r2SCAN+DMFT at 600 K with a fixed double counting, paramagnetic, with an assumed rate for phonons run on Mn5Sn7 (space group I4mm) finished: DMFT-calculated dc resistivity in the PM phase at 600 K = 186 uOhm cm, paramagnetic DMFT Seebeck coefficient at 600 K = 13 μV K⁻¹
r²SCAN run on Co (space group Im-3m) finished: magnetic moment = 1.92 μB per atom [lab value: saturation moment per atom 1.41 μB (bcc)]
r2SCAN, for the best-conducting or the mean polarisation run on Tm2MgGe2 (space group P4/mbm) (remark: above a zero of ε1 at 0.79 eV that is too damped to count) finished: lowest plasmon energy for the most conductive or the average polarisation = 15.22 eV
r²SCAN run on NbCoB2 (space group Pnma), (102) surface finished: WF = 3.71 eV
r2SCAN+rVV10 run on HgGeS (space group P21/m) finished: formation energy = -0.12 eV atom⁻¹
r2SCAN+rVV10 run on CeHf3O8 (space group P-1) finished: crystallographic density Dx = 9.27 g/cm3, energy relative to the most stable decomposition products = 64 meV per atom, cohesive energy (E_coh) = 7.71 eV atom⁻¹
HSEsol, of the electrons alone, at long wavelengths run on ordered Mg0.8Cd0.2Te (space group I-4) finished: Δn = 0.000, index of refraction = 2.321
r²SCAN run on HfMoC2(10-12) slab (space group P63/mmc) finished: WF = 4.57 eV